First-principles data

| compound | symmetry | functional | result |
|---|---|---|---|
| tetragonal LiO4TiV | P43 | r2SCAN+U | ρ_calc 3.85 g/cm³; E_compound − E_competing phases -6 meV atom⁻¹ |
| Ta3NbCo2 | Imma | DFT (r2SCAN) | ρ_calc 13.29 g/cm³; E_compound − E_competing phases 204 meV atom⁻¹; E_coh 6.58 eV atom⁻¹; electronic density of states at the Fermi level N(EF) 0.96 per eV per atom |
| monoclinic O24Sb15Y | Pm | DFT (r2SCAN) | ρ_calc 5.28 g/cm³; E_compound − E_competing phases 62 meV atom⁻¹; E_coh 4.27 eV atom⁻¹ |
| tetragonal La2OY2 | P4/mmm | DFT (r2SCAN) | ρ_calc 5.81 g/cm³; E_compound − E_competing phases 61 meV atom⁻¹; E_coh 5.02 eV atom⁻¹; electronic density of states at the Fermi level N(EF) 0.74 per eV per atom |